According to r2SCAN on HSE06 geometries, F on O's site next to N on O's site in rutile GeO2 in P42/mnm (charge +1, spin 1/2, about C2v symmetry, nucleus: F with 3 Ge at 2.01 to 2.07 Å, part of the defect, 2.46 Å from the atom with the most spin) (remark: in a test radical the isotropic part was over 25% off the all-electron value) has an isotropic ¹⁹F hyperfine coupling constant of -35.9 MHz and an anisotropic ¹⁹F hyperfine constant b (A∥ = a + 2b) of 4.11 MHz.
According to DFT-HSE06, a F-on-C substitution paired with a vanadium-on-Si substitution in 4H-carborundum (4H polytype, charge -1, spin 3/2, on the hexagonal site of Si and the quasi-cubic site of C, about Cs symmetry, nucleus: F with 1 Si at 1.62 Å and 1 V at 1.97 Å, part of the defect, 1.97 Å from the atom with the most spin) (remark: in a test radical the isotropic part was over 25% off the all-electron value) has an isotropic ¹⁹F hyperfine coupling constant of 10.4 MHz and an anisotropic ¹⁹F hyperfine constant b (A∥ = a + 2b) of 21.3 MHz.
According to r2SCAN on HSE06 geometries, Mn on Ga's site next to interstitial F in wurtzite GaN in P63mc (charge 0, spin 3/2, about Cs symmetry, nucleus: F with 1 Mn at 1.82 Å and 2 Ga at 2.04 Å, part of the defect, 1.82 Å from the atom with the most spin) (remark: in a test radical the isotropic part was over 25% off the all-electron value) has an isotropic ¹⁹F hyperfine coupling constant of 16.6 MHz and an anisotropic ¹⁹F hyperfine constant b (A∥ = a + 2b) of -7.80 MHz.
According to DFT-HSE06, the F_{O}–F_{O} center in alpha-aluminium oxide in #167 (charge -1, spin 1/2, about C1 symmetry, nucleus: F with 3 Al at 1.83 to 2.11 Å and 1 F at 2.06 Å, part of the defect, 3.01 Å from the atom with the most spin) (remark: this charge is never the stable one; in a test radical the isotropic part was over 25% off the all-electron value) has an isotropic ¹⁹F hyperfine coupling constant of -1.58 MHz and an anisotropic ¹⁹F hyperfine constant b (A∥ = a + 2b) of 0.93 MHz.